* ZrSi2 (Cmcm), F migration by the interstitial mechanism, at the highest saddle for diffusion within the (010) plane, F next to 2 Si and 1 Zr: r²SCAN shortest F-Si interatomic distance 1.76 Å, shortest F-Zr interatomic distance 2.22 Å, F offset from the nearest ideal Si position 1.21 Å, site-to-site distance d for the F jump 2.45 Å